Formula, Space group, System, Method, Result
tetragonal CdGeS2, P4/mmm, at the lattice parameters of MgGeS2, LDA (VWN), mean density of states in a window of roughly ±0.2 eV centred on EF 0.098 states/eV per atom
La2Ga2In2O, I4/mmm, -, GGA-PBEsol, mean density of states in a window of roughly ±0.2 eV centred on EF 0.610 states/eV per atom; Hill shear modulus 24.94 GPa; Young's modulus (Voigt–Reuss–Hill average) 64.05 GPa; second-order elastic constant C11 74.11 GPa; second-order elastic constant C12 37.12 GPa; second-order elastic constant C13 28.32 GPa
L12 Co3Ti, Pm-3m, +2.4% uniaxial strain parallel to [111], GGA-PBEsol, mean carrier speed at the Fermi energy 2.393 10⁵ m/s; largest single-site spin moment (m_max) 1.124 μ_B; strain energy Es 6.399 meV per atom; uniaxial stress (tension positive) 7.736 GPa
C3S2, Cmce, -, HSE06+D3, cell length a 6.567 Å; b-axis lattice constant 5.270 Å; unit-cell parameter c 13.56 Å; density 1.417 g/cm3; mean distance to the closest neighbouring atom 1.380 Å; shortest bond length from S to its first coordination sphere 1.542 Å
tetragonal ZnBeGe2As4, I-42m, -, PET-MAD-S 1.6 (machine-learned potential), Hill shear modulus 45.53 GPa; Young's modulus (Voigt–Reuss–Hill average) 111.5 GPa; second-order elastic constant C11 111.7 GPa; second-order elastic constant C12 45.32 GPa; second-order elastic constant C13 46.53 GPa; second-order elastic constant C33 107.3 GPa
monoclinic Ta2Se3, P21/m, -0.75% (100) biaxial strain, HISS, V/N 19.7 Å3/atom
tetragonal CuAuPd6, P4/mmm, -, EAM (force field), Hill shear modulus 45.26 GPa; Young's modulus (Voigt–Reuss–Hill average) 125.3 GPa; second-order elastic constant C11 214.8 GPa; second-order elastic constant C12 163.5 GPa; second-order elastic constant C13 164.5 GPa; second-order elastic constant C33 213.2 GPa
orthorhombic GaAu3La4, Pmm2, -, mBEEF, mean density of states in a window of roughly ±0.2 eV centred on EF 0.846 states/eV per atom